Calculations on MgCdZn$_{2}$Te$_{4}$ (Cm) with MACE-MPA-0 (machine-learned potential) yield a bulk modulus B$_{0}$ of 40 GPa. With MACE-MPA-0 (machine-learned potential), we obtain for TaCo3 (Pm-3m) (on the lattice of TaRu3) a bulk modulus B$_{0}$ of 66 GPa. With MACE-MPA-0 (machine-learned potential), we obtain for Ba$_{2}$SrSn$_{3}$O$_{9}$ (P$\bar{3}$m1) a bulk modulus B$_{0}$ of 135 GPa. With PET-OMAD-S (machine-learned potential), we obtain for Hf$_{3}$NbTi$_{2}$N$_{6}$ (C2/m) a bulk modulus B$_{0}$ of 273 GPa.